Li<sub>2</sub>MgPd<sub>4</sub>Al (R-3m, rhombohedral) / r2SCAN / imaginary part of the interband dielectric function at 3 eV: 7.2 / imaginary part of the interband dielectric function at 5 eV: 4.3
Mn<sub>3</sub>Rh (I4/mmm, tetragonal) / r2SCAN / imaginary part of the interband dielectric function at 3 eV: 19 / imaginary part of the interband dielectric function at 5 eV: 7.7
BaNiZn3 (Pm-3m) / r2SCAN / imaginary part of the interband dielectric function at 0.5 eV: 15 / imaginary part of the interband dielectric function at 0.75 eV: 34 / imaginary part of the interband dielectric function at 1 eV: 7.5 / imaginary part of the interband dielectric function at 1.25 eV: 4.3 / imaginary part of the interband dielectric function at 1.5 eV: 9.3 / imaginary part of the interband dielectric function at 2 eV: 19
Ca<sub>3</sub>Cu<sub>7</sub>Al<sub>2</sub> (R-3m, rhombohedral) / r2SCAN / imaginary part of the interband dielectric function at 0.5 eV: 181 / imaginary part of the interband dielectric function at 0.75 eV: 79 / imaginary part of the interband dielectric function at 1 eV: 34 / imaginary part of the interband dielectric function at 1.25 eV: 25 / imaginary part of the interband dielectric function at 1.5 eV: 16 / imaginary part of the interband dielectric function at 2 eV: 10